When L12 Zr3Al (at 6 GPa) is calculated with r²SCAN, the electron-phonon coupling constant λ is 0.430 and the electrons' mean free path at 300 K is 4.820 nm.
We ran PBEsol on rock-salt ScSe (space group Fm-3m) (-0.75% uniaxial strain along [110]) (remark: doubtful) and found that its electron-phonon coupling constant λ is 1.068 and its electrons' mean free path at 300 K is 2.094 nm.
When body-centered cubic Ta is calculated with r²SCAN, the electron-phonon coupling constant λ is 1.016 and the electrons' mean free path at 300 K is 3.373 nm. In experiments on Ta (Im-3m), the electron–phonon coupling constant is 0.69 (empirical, from tunnelling or Tc measurements).
When TaAgCuAl (space group P4mm) is calculated with PBEsol (remark: doubtful), the electron-phonon coupling constant λ is 0.187.
When antiperovskite Sc3InN is calculated with PBEsol, the electron-phonon coupling constant λ is 0.155 and the electrons' mean free path at 300 K is 10.91 nm.